Computed values

When NH₂/graphite(0001) (non-dissociative adsorption, θ = 0.77 nm⁻²) is calculated with r²SCAN+rVV10, the min. nonbonded d(N···C), N in adsorbate, C in surface is 2.99 angstrom and the largest adsorption-induced change in N-H bond length is 0.001 angstrom.